Simulation summary

[RPBE] Ag located at the Σ7 (321)[-111] symmetrical tilt grain boundary in body-centred cubic Mo, one solute atom per 0.93 nm² (remark: only its sign in r2SCAN was checked against measurements): Rice-Wang embrittlement energy per solute atom, signed negative for embrittlers and positive for cohesion enhancers, solute not redistributed after cleavage = -0.65 eV
[RPBE] Si segregated at the Σ9 (114)[1-10] symmetric tilt grain boundary in bcc W, one solute atom per 0.85 nm² (remark: only its sign in r2SCAN was checked against measurements): Rice-Wang ΔW_sep per solute, most favorable free-surface site on either side of the fracture (< 0 embrittling) = -1.06 eV
[RPBE] S-doped Σ3 (111)[1-10] symmetric tilt grain boundary of fcc Rh, one solute atom per 0.75 nm² (remark: only its sign in r2SCAN was checked against measurements): Rice-Wang ΔW_sep per solute, most favorable free-surface site on either side of the fracture (< 0 embrittling) = -3.25 eV
[r2SCAN] Si at the Ru(0001)/N-terminated wurtzite AlN(000-1) coincidence interface, one solute atom per 0.76 nm², matched at 4:3 surface cells, rotated by 30°, AlN strained by 0.5% and 0.5% (remark: this method missed its lab check; an idealized interface, with no sites tried inside the AlN): free-surface minus interface segregation energy per solute atom (Rice-Wang, negative = embrittling), with the solute on the Ru fracture surface = -0.34 eV, change in work of separation per unit area (solute on the Ru fracture surface) = -0.07 J/m^2
[PBEsol] Cu substituting for Si at the coincidence interface of tetragonal MoSi2(110) with Ti-terminated TiN(111), one solute atom per 0.71 nm², matched at 4:9 surface cells, rotated by 0.1°, TiN strained by 0.9% and 0.6% (remark: the same calculation in r2SCAN missed its lab check; an idealized interface, with no sites tried inside the TiN; the conductor would break within itself first): Rice-Wang change in work of separation per solute atom, solute on the TiN fracture surface (negative if embrittling) = 0.62 eV
[r2SCAN] Si substituting for Al at the coincidence interface of Al3Sc(111) with O-terminated α-quartz SiO2(0001), one solute atom per 0.87 nm², matched at 3:4 surface cells, rotated by 30°, SiO2 strained by 1.7% and 1.7% (remark: this method missed its lab check; an idealized interface, with no sites tried inside the SiO2; the partner has distorted; a lower structure may exist; the conductor would break within itself first; the fracture surfaces are metastable; the bare oxygen-rich face may have a lower form): Rice-Wang change in work of separation per solute atom, solute on the Al3Sc fracture surface (negative if embrittling) = 0.10 eV, ΔW_sep (solute on the Al3Sc fracture surface) = 0.02 J/m^2
[PBEsol] theta-phase CuAl2, (101)[010] symmetric tilt GB, P on Al site, one solute atom per 0.92 nm² (remark: not checked against measurements; a lower structure of the clean boundary exists): Rice-Wang ΔW_sep per solute, most favorable free-surface site on either side of the fracture (< 0 embrittling) = -0.59 eV
[r2SCAN] Cl in place of Co at the CoSi(001) (B20) / TiN(111) (N-terminated) coincidence interface, one solute atom per 1.15 nm², matched at 6:15 surface cells, rotated by 0°, TiN strained by 1.5% and -2.4% (remark: this method missed its lab check; an idealized interface, with no sites tried inside the TiN; may not be fully relaxed; the host has moments that may be an artifact; the interface was relaxed in a higher electronic state): Rice-Wang change in work of separation per solute atom, solute on the CoSi fracture surface (negative if embrittling) = -3.38 eV, ΔW_sep (solute on the CoSi fracture surface) = -0.47 J/m^2
[PBEsol] Hg at the Σ5 (210)[001] symmetric tilt grain boundary in fcc Al, one solute atom per 0.89 nm² (remark: only its sign in r2SCAN was checked against measurements): Rice-Wang ΔW_sep per solute, most favorable free-surface site on either side of the fracture (< 0 embrittling) = -0.47 eV
[RPBE] Ag solute at the (10-11)[1-210] symmetrical tilt grain boundary in hcp Ru, one solute atom per 0.66 nm² (remark: only its sign in r2SCAN was checked against measurements): Rice-Wang ΔW_sep per solute, most favorable free-surface site on either side of the fracture (< 0 embrittling) = -1.95 eV
[RPBE] interstitial F at the coincidence interface of Si-terminated CoSi2(111) with N-terminated wurtzite AlN(000-1), one solute atom per 1.10 nm², matched at 9:13 surface cells, rotated by 13.9°, AlN strained by 0.7% and 0.7% (remark: the same calculation in r2SCAN missed its lab check; an idealized interface, with no sites tried inside the AlN; a lower, rearranged form isn't counted; a lower, rearranged form on a fracture surface isn't counted; the conductor would break within itself first; includes a transfer of charge that parted faces wouldn't have): Rice-Wang change in work of separation per solute atom, solute on the AlN fracture surface (negative if embrittling) = -0.26 eV
[PBEsol] Al at the Σ19 (331)[1-10] symmetric tilt grain boundary in fcc Cu, one solute atom per 1.11 nm² (remark: only its sign in r2SCAN was checked against measurements): Rice-Wang ΔW_sep per solute, most favorable free-surface site on either side of the fracture (< 0 embrittling) = -0.05 eV